We ran PBEsol+DMFT on AlNb4GeC2 (P-6m2) and found that its maximum long-time d-shell magnetic moment in the paramagnetic phase is 0.057 μ_B, its maximum equal-time d-shell moment is 1.698 μ_B and its mass enhancement factor is 1.067. We ran PET-OMAD-S (machine-learned potential) on Zn5Cd3Se4Te4 (R3m) and found that its bulk modulus B is 49 GPa. When CuInC4N4 (P-43m) is calculated with DFT-HSE06, the density is 2.072 g/cm^3, the average nearest-neighbor distance ⟨d_NN⟩ is 1.336 angstrom, the lattice parameter a is 6.094 angstrom and the mean In-site bond distance (CN = 4) is 2.150 angstrom. When Cu3Sr2O5 (Cmmm) (-2% biaxial strain in the (010) plane) is calculated with MACE-MPA-0 (machine-learned potential), the strain energy is 5.693 meV atom⁻¹ and the average in-plane normal stress (+ tensile, − compressive) is -3.501 GPa.